Simulation summary

Compound & Case & Method & Remark & 2D density of Al(film)···Pt(electrode) close contacts [per nm²] & Minimum distance between Al in the film and Pt in the electrode [Å] & Average Al(film)–Pt(electrode) bond length [Å] & 2D density of Sc(film)···Pt(electrode) close contacts [per nm²] & Minimum distance between Sc in the film and Pt in the electrode [Å] & Average Sc(film)–Pt(electrode) bond length [Å] \\
\hline
shorted capacitor of wurtzite Al0.67Sc0.33N (0001) on Pt(111) and under Hf-ended HfN(111) & 8 cation planes thick, ordered alloy with zigzag chains of the rarer cation, fcc Pt and rock-salt HfN strained to fit the film, abrupt single-domain model, polarized away from the top interface, at the interface that the polarization points toward & r2SCAN+rVV10 & not checked against measurements & 7.2 & 2.51 & 2.53 & 14.5 & 2.70 & 3.11 \\